{"compound": "bare β-Mo2N(001) versus amorphous SiO2 with 4.1 OH per nm²", "system": "initial uptake of HfCl4 with no inhibitor, precursor gas at 10 Pa", "method": "transition-state theory on optB88-vdW//r²SCAN+rVV10 (no better than guessing on published processes)", "remark": "r2SCAN+rVV10 missed its lab check on sticking probabilities; first steps on ideal surfaces, not a film's selectivity; one patch of a glass that a learned potential made; the slab has a lower form; this approach missed its lab check on selectivity; uptake on Mo2N(001) may be too high", "log10 of the uptake rate on Mo2N(001) over that on SiO2 (150 °C)": 0.0, "log10 of the uptake rate on Mo2N(001) over that on SiO2 (250 °C)": 0.0, "log10 of the uptake rate on Mo2N(001) over that on SiO2 (350 °C)": 0.1}